DFT results

CrAsO4 (Cmmm)
functional: r2SCAN+U
mean atomic spin moment of chromium including its induced spin density: 3 μ_B

FrCoTaO2F4 (C2)
functional: r2SCAN+U
mean atomic spin moment of cobalt including its induced spin density: 3 μ_B

Eu2SnS4 (Pbam)
functional: r2SCAN+U
mean atomic spin moment of europium including its induced spin density: 6.97 μ_B

Na2VO(P2O7) (P4bm)
functional: r2SCAN+U
mean atomic spin moment of vanadium including its induced spin density: 1 μ_B

VCr2Fe (F-43m)
functional: DFT (r2SCAN)
mean atomic spin moment of vanadium including its induced spin density: 1.77 μ_B
mean atomic spin moment of iron including its induced spin density: 2.65 μ_B

RbPaVO5 (C2/c)
functional: DFT (r2SCAN)
mean atomic spin moment of vanadium including its induced spin density: 1 μ_B

Sc4FePt3 (P4/mmm)
functional: DFT (r2SCAN)
mean atomic spin moment of iron including its induced spin density: 1.35 μ_B

ScFeGa (C2/m)
functional: DFT (r2SCAN)
mean atomic spin moment of iron including its induced spin density: 1.82 μ_B

Ni2MnS6 (C2/m)
functional: r2SCAN+rVV10
mean atomic spin moment of manganese including its induced spin density: 3 μ_B

Y3IrO7 (P2_1/m)
functional: DFT (r2SCAN)
mean atomic spin moment of iridium including its induced spin density: 2 μ_B

Cs2MnP4O12 (P2_1/c)
functional: r2SCAN+U
mean atomic spin moment of manganese including its induced spin density: 5 μ_B

Bi2MnScO6 (C2/c)
functional: r2SCAN+U
mean atomic spin moment of manganese including its induced spin density: 4 μ_B

MnCrNbO6 (P4_2nm)
functional: r2SCAN+U
mean atomic spin moment of manganese including its induced spin density: 3 μ_B
mean atomic spin moment of chromium including its induced spin density: 3 μ_B

TlGeVI6 (P312)
functional: r2SCAN+U+rVV10
mean atomic spin moment of vanadium including its induced spin density: 2 μ_B

Ca2RuF8 (C2/m)
functional: DFT (r2SCAN)
mean atomic spin moment of ruthenium including its induced spin density: 2 μ_B

NiCr3O6 (R3)
functional: r2SCAN+U
mean atomic spin moment of nickel including its induced spin density: 2 μ_B

KNa2MnCl6 (P1)
functional: r2SCAN+U+rVV10
mean atomic spin moment of manganese including its induced spin density: 4 μ_B

CoTaNbO6 (P4_2nm)
functional: r2SCAN+U
mean atomic spin moment of cobalt including its induced spin density: 3 μ_B

CrAl2 (Cmcm)
functional: DFT (r2SCAN)
mean atomic spin moment of chromium including its induced spin density: 2.2 μ_B

Sr2ErCu2GaO7 (Ima2)
functional: DFT (r2SCAN)
mean atomic spin moment of copper including its induced spin density: 0.63 μ_B

K2Cu(CO3)2 (Fdd2)
functional: r2SCAN+U
mean atomic spin moment of copper including its induced spin density: 1 μ_B

TlEuI3 (Cmcm)
functional: r2SCAN+U
mean atomic spin moment of europium including its induced spin density: 6.96 μ_B

VCuSn4 (P4/mcc)
functional: DFT (r2SCAN)
remark: With all its spins parallel, the crystal lies 46 meV per spin above this order in r2SCAN, which is far less than in the model. So its spins don't follow the model, and none of these values can be relied on
mean atomic spin moment of vanadium including its induced spin density: 1.68 μ_B

AgMg(CO3)2 (P-1)
functional: DFT (r2SCAN)
mean atomic spin moment of silver including its induced spin density: 1 μ_B